DFT results

monoclinic Bi5SbS4Te5 (space group Cm, No. 8), 2D form, 1 monolayer by rVV10 → cleavage energy Ecl 0.38 J m-2
tetragonal MgMnPd6 (space group I4mm, No. 107), neutral manganese-on-magnesium antisite (Mn(Mg)), supercell size: 32 atoms by DFT-PBEsol → average DOS within approximately ±0.4 eV of the Fermi level 0.884 states/eV per atom, spin polarization around the Fermi energy 9.52 %, net spin magnetic moment per cell 22.86 μ_B, largest atomic spin magnetic moment 3.940 μ_B
Y2ScAs2 (space group P4/mbm), P substituting for As, 1 in 12 by DFT (r2SCAN) → ΔE_sub -0.10 eV
tetragonal V5Cr4Zn (space group P4/mmm, No. 123) by EV93 → average DOS within approximately ±0.2 eV of the Fermi level 0.896 states/eV per atom
monoclinic Hf2CoNi6 (space group C2/m, No. 12) by DFT (r2SCAN) → lattice parameter a 4.643 Å, b 8.070 Å, c 6.232 Å, theoretical density 11.34 g/cm³, average nearest-neighbor distance 2.442 Å, angle between the a and c axes of the conventional cell 105.5 deg
monoclinic Sc3In2Al3N8 (space group P2/m, No. 10), neutral nitrogen self-interstitial (N(i)), supercell size: 32 atoms by DFT (LDA) (remark: doubtful: the moment doesn't fit the electron count, so bands are partly filled on this k-mesh) → net spin magnetic moment per cell 0.750 μ_B, largest atomic spin magnetic moment 0.241 μ_B
tetragonal HfTi4NbN6 (space group P4/mmm, No. 123), titanium-site manganese (Mn(Ti)) (site 2 of 2), 1 of 16 replaced by DFT-PBEsol → average DOS within approximately ±0.4 eV of the Fermi level 0.426 states/eV per atom, spin polarization around the Fermi energy 2.90 %, net spin magnetic moment per cell 3.711 μ_B, largest atomic spin magnetic moment 3.354 μ_B
tetragonal AgCu2BiF8 (space group I-4, No. 82), neutral missing copper atom (v(Cu)) (site 1 of 2), vs. pure elements, 24 atoms/cell by DFT (r2SCAN) (remark: doubtful) → defect formation energy 3.10 eV
Ti3WRu2, film, in (110) orientation,, ~9 Å thick, outermost Ru replaced by Pt by DFT-PBEsol → average DOS within approximately ±0.2 eV of the Fermi level 1.019 states/eV per atom
tetragonal Mg2PdBi (space group P4/mmm, No. 123) by DFT (LDA) → average DOS within approximately ±0.4 eV of the Fermi level 0.362 states/eV per atom
monoclinic Ta4CN (space group C2/m, No. 12) by DFT-PBEsol → average DOS within approximately ±0.4 eV of the Fermi level 0.365 states/eV per atom
hexagonal BiSeBr (space group P63mc, No. 186), 2D form, N = 2 layers by r2SCAN-L (remark: doubtful) → valence band maximum below the vacuum level 6.57 eV
TaWS4 (space group Pmmn), neutral S vacancy (next to 2 Ta and 1 W), 24-atom cell by HSE06+D3(BJ) → average DOS within approximately ±0.4 eV of the Fermi level 0.214 states/eV per atom
(110)-oriented tetragonal Fe3Pd5 surface (space group P4/mmm, No. 123), film thickness 3.8 Å by hybrid DFT (HSE06) → net magnetization 1.51 μB per atom
(010)-oriented monoclinic Sr2Pd2Zn3 surface (space group C2/m, No. 12), film thickness 10.3 Å by hybrid DFT (HSE06) → calculated band gap 0.00 eV
orthorhombic Sc3Se (space group Cmcm, No. 63) by TM → formation energy from the elements -0.86 eV/atom